Computed values

PBEsol (partly with r2SCAN force constants) + T-matrix and Boltzmann transport predicts that Ni_In in InAs (charge state 0, 3 unpaired spins, defect concentration 1e20 cm⁻³) (remark: the same calculation in r2SCAN missed its lab check; leaves out scattering by the defect's spin or reorientation; the change in the bonds probably reaches beyond the atoms calculated; from a small supercell, whose images affect the defect strongly; the host's gap nearly or wholly closes in this functional; sensitive to a small gap between the defect's levels) has a κ_L (300 K, boundary MFP 20 nm) of 2.57 W m-1 K-1, a κ_L (300 K, boundary MFP 100 nm) of 4.92 W m-1 K-1 and a κ_L (300 K, boundary MFP 1000 nm) of 8.95 W m-1 K-1. DFT (PBEsol) gives diffusion of the pair of substitutional Pd and a vacancy on Ni sites along the Σ3 (112)[1-10] symmetric tilt grain boundary in CsCl-type NiAl (remark: not checked against measurements; a path might leave an antisite behind; a lower path may exist) a migration barrier E_m, [11-1] direction of 2.60 eV, a minimum migration barrier over directions, relative to the bulk value of -0.20 eV and a migration barrier in the easiest direction minus the bulk's, plus the segregation energy of -0.48 eV. rev-vdW-DF2 gives the transition state for H diffusion into the stepped Ir(211) surface (Γ_H = 15.1 nm⁻² (11 atoms per cell), only the most weakly bound adatom displaced, between the most stable site 0–2.15 Å deep and the most stable site 2.15–4.3 Å deep) a H vibrational frequency (lower of two transverse modes, frozen lattice) of 1618 cm-1 and a frequency ν of the stiffer of the two H vibrations perpendicular to the diffusion path, host held fixed of 1657 cm-1. optB86b-vdW on r2SCAN geometries gives V on Os's site in Os in P63/mmc (remark: not checked against measurements) an E_sol(V) vs. bulk V of -0.86 eV. HSE06 on r2SCAN geometries gives a Zn atom (bonded to 4 O; 3.75 Å from the defect) at an O vacancy holding one H (charge -1; as H on metal; the missing O was bonded to 1 In and 3 Zn; nearest metals Zn at 1.9 Å, Zn at 2.1 Å, In at 2.3 Å, Zn at 2.4 Å and Zn at 2.8 Å) in non-crystalline In-Zn oxide of metal composition In:Zn = 1:2 (remark: such values missed their lab check; a learned potential made the glass; it may ionize in a larger cell; metals trap two of the electrons, and in HSE06 such forms are almost never as stable as charge +1) a ⁶⁷Zn NMR quadrupolar coupling parameter C_Q of -15.6 MHz. RPBE on rescaled r2SCAN geometries predicts that cleavage through a sheet of Mg on Cu sites in the (100) plane of Cu in Fm-3m (3.92 Mg per nm² or 1 per 4 primitive cells of the plane, neutral cell, cut between atomic planes 1.79 Å apart) (remark: not checked against measurements) has a change in rigid work of separation per Mg atom relative to the pure crystal of -0.25 eV, a rigid-block cohesive strength estimated at the separation of maximum traction in r2SCAN of 16.5 GPa and a relative change in cohesive strength vs. the pure crystal (estimated at the r2SCAN peak-stress separation) of -9.3 %. HSE06-D3(BJ)//r2SCAN+rVV10 predicts that the reaction Sn(dmae)* + F* + Hdmae(g) → Sn(dmae)2* + HF(g) (dmae = 2-dimethylaminoethoxide) at a top Sn atom (originally bonded to 5 O and 1 F) on surface-fluorinated rutile-type SnO2(110) with an areal F density of 9.3 nm⁻² (in-plane supercell area: 1.29 nm2) (remark: not checked against measurements; a ligand is more a radical than an anion; a state may be metastable; its electronic state is in doubt; sensitive to the slab's thickness) has a reaction energy of the ligand's uptake of 1.98 eV. optB88-vdW//rev-vdW-DF2 predicts that the reaction AlCl3* → AlCl2* + Cl* on Al-terminated θ-CuAl2(001) precovered with 2.2 hfac per nm² (1.83 nm² cell, hfac: hexafluoroacetylacetonate) (remark: the same calculation in rev-vdW-DF2 missed its lab check on clean surfaces' barriers; the layer rearranges into a lower form than its reference; the surface itself rearranges; counts from the reactant's rearranged layer; the search may have missed a lower arrangement of the layer) has an activation barrier relative to the adsorbed reactant of 0.29 eV. DD-PBE0 on HSE06 geometries predicts that the (Hf_Al–V_Al) defect complex in AlN (net charge 0, S = 1 spin state, roughly Cs-symmetric) has a summed spin population Σρ(Al) of 0.02 electrons, a summed spin population Σρ(Hf) of 0.00 electrons and a summed spin population Σρ(N) of 1.98 electrons. DD-PBE0 on HSE06 geometries gives Rh_Zn in ZnO (charge +1, spin 1, about C3v symmetry, nucleus: Rh with 5 O at 2.04 to 2.08 Å, part of the defect and with the most spin) (remark: transition-metal guests' couplings missed their lab check; the orbital term is left out, and may be large) a Fermi contact hyperfine coupling of ¹⁰³Rh of 55.0 MHz and an anisotropic ¹⁰³Rh hyperfine constant b (A∥ = a + 2b) of 24.7 MHz. DFT (PBEsol) gives Ge segregated at the Σ9 (114)[1-10] symmetric tilt grain boundary in fcc Rh (areal solute density 1/1.23 nm⁻²) (remark: only its sign in r2SCAN was checked against measurements; the fracture surfaces are metastable) a change in ideal work of separation per segregant atom, Rice-Wang thermodynamic model, segregant at its most favourable site on either fracture surface (negative if embrittling) of -1.10 eV. r2SCAN meta-GGA gives Sn-doped m-Hf0.5Zr0.5O2 (P21/c), 6.25 cat% Sn (coherent with the (111) plane of the polar phase at -2% biaxial strain, in its own most stable orientation, one SQS supercell (Hf15Zr15Sn2O64)) (remark: not checked against measurements; the monoclinic phase is strongly distorted) a smallest of the three pseudocubic lattice parameters of 5.052 angstrom, an intermediate pseudocubic lattice constant of 5.169 angstrom and a max(a_pc, b_pc, c_pc) of 5.376 angstrom. harmonic transition-state theory on r2SCAN+rVV10//rev-vdW-DF2 gives the reaction SiHCl3* → SiHCl2* + Cl* on Si-terminated TaSi2(10-12) precovered with 3.9 N(CH3)2 per nm² (1.53 nm² cell) (remark: the same calculation in rev-vdW-DF2 missed its lab check on clean surfaces' barriers; the layer rearranges into a higher form than its reference, and a lower one may exist; the barrier may be too low, as DFT didn't follow the whole path) a base-10 logarithm of the per-site reverse rate constant in s⁻¹ at 300 °C and unit coverages of 1.0. binary-encounter-Bethe (BEB) theory on G0W0 levels//ωB97X-D3(BJ) gives gaseous InF3(NHMe2) (name: (dimethylamine)trifluoroindium) (remark: this method missed its lab check) a maximum total electron-impact ionization cross section of 15.4 Å². transition-state theory on RPBE with PBEsol's prefactor predicts that an isolated Zr adatom at a close-packed step edge of Ta(110) (remark: the same calculation in r2SCAN+rVV10 missed its lab check on barriers) has a single-path hop rate of a step-attached adatom along the step foot at 25 °C of 1e+07 s⁻¹, a single-path hop rate of a step-attached adatom along the step foot at 100 °C of 1.2e+08 s⁻¹, a single-path hop rate of a step-attached adatom along the step foot at 250 °C of 2e+09 s⁻¹ and a single-path hop rate of a step-attached adatom along the step foot at 400 °C of 9.4e+09 s⁻¹. RPBE ΔSCF on r2SCAN+rVV10 geometries gives a surface W atom (bonded to 10 W, and to Cl of the adsorbate; level with the adsorbate-free surface's top heavy atom; one of 7 alike) beside reacted WCl6 (split into Cl4W (on W) and 2 × Cl (on W)) on uncovered (110) face of tungsten (at a coverage of 0.88/nm²) (remark: its lab check passed, but had no case like this; other products may be lower) an E_B(W 4f7/2) (E_F = 0, calibrated to one experimental line) of 31.25 eV and an E_B(W 4f7/2) − E_B(substrate W 4f7/2) of -0.14 eV. LAK on r2SCAN geometries predicts that an In atom (bonded to 6 O; 2.72 Å from the defect) at interstitial H (charge +1; as a hydroxyl; nearest metals In at 2.5 Å, Ga at 2.6 Å, In at 2.7 Å, In at 2.7 Å and In at 2.7 Å) in amorphous InGaZnO_x (In/Ga/Zn molar ratio 3/1/1) (remark: such values missed their lab check, which had only other elements; a learned potential made the glass) has a ¹¹⁵In quadrupole coupling C_Q (eQV_zz/h) of 171 MHz. ωB97M-V/SMD//B3LYP-D4 predicts that the third transition state in the aqueous cleavage of the Ge-Ge bond of GeH(GeH3)(OH)-GeH3 (a cluster model of germanium) by OH⁻ with N(CH3)4⁺ (3 further explicit waters, etchant at 1 mol/L, its parts already together, associative path; at this point: H transfer) has an IAO partial charge of the central Ge of 1.01 e and a charge of the departing Ge atom in the intrinsic atomic orbital basis of -0.06 e. HSE06 on r2SCAN geometries gives an O atom (bonded to 2 Ga and 2 Zn; 2.59 Å from the defect) at an O vacancy (charge +2; the missing O was bonded to 2 Ga and 1 Zn; nearest metals Ga at 1.8 Å, Zn at 2.5 Å, Ga at 2.6 Å, Ga at 2.7 Å and Ga at 3.4 Å) in non-crystalline Ga-Zn oxide of metal composition Ga:Zn = 1:1 (remark: such values missed their lab check; a learned potential made the glass; includes a lasting rearrangement of the glass) a ¹⁷O QCC (C_Q) of -4.31 MHz. r2SCAN+rVV10//rev-vdW-DF2 predicts that HCN adsorbed on Si-terminated NbSi2(10-12) precovered with 2.0 N per nm² (1.53 nm² cell) (remark: the same calculation in rev-vdW-DF2 missed its lab check on clean surfaces; the surface itself rearranges; the search may have missed a lower arrangement of the layer) has an adsorption energy, with more negative values meaning stronger binding of -2.14 eV and an adsorption energy difference from the bare surface (positive if weaker) of 0.17 eV. RPBE//rev-vdW-DF2 gives SiH3Cl on CO-precovered (9.7 nm⁻²) Si-terminated tetragonal MoSi2(112) (periodic surface cell of 1.24 square nanometres) (remark: the same calculation in rev-vdW-DF2 missed its lab check on clean surfaces; the surface itself rearranges; the layer rearranges into a lower form than its reference; an adsorbed state may be short-lived; the layer has a lower arrangement that the search missed; may include a further rebuilding of the surface) an adsorption energy, with more negative values meaning stronger binding of 0.56 eV and an adsorption energy difference from the bare surface (positive if weaker) of 0.42 eV. optB88-vdW//rev-vdW-DF2 predicts that the reaction RuCp2* + O* → Ru(cyclo[CCHCHCHCH])(Cp)* + OH* on Ru(10-15) precovered with 8.9 O per nm² (1.69 nm² cell) (remark: the same calculation in rev-vdW-DF2 missed its lab check on clean surfaces' barriers; the layer has a lower arrangement that the search missed; the barrier may be far too high, as the path may not begin at the reactant's lowest pose; the layer rearranges into a higher form than its reference, and a lower one may exist; the search may have missed a lower arrangement of the layer; the clean surface's cell may differ in width) has a change in apparent activation energy relative to the clean surface, both measured from the gas phase of 2.53 eV. ωB97M-V//ωB97X-D3(BJ) predicts that the gas-phase dissociation Sn(OEt)4⁺ (rearranged) → Sn(OEt)3⁺ + OEt (remark: not checked against measurements; a structure keeps a stray imaginary mode) has an energy change on dissociation at 0 K of 2.05 eV. ωB97M-V/SMD//B3LYP-D4 predicts that the aqueous oxidation of the Si-Ge bond of Si(GeH3)(OH)F-GeH3 (a cluster model of SiGe) by peracetic acid (3 further explicit waters, etchant at 1 mol/L, multistep oxidation) (remark: this method missed its lab check; the change with temperature is unreliable; ωB97M-V's barriers for Ge and SiGe are far above those from measured etch rates) has a free energy of activation ΔG_act (80 °C, max. rise from reactants or any prior minimum) of 77.0 kJ/mol and a log10 of the per-bond transition state theory rate in s⁻¹ at 80 °C in 1 M etchant of 1.5.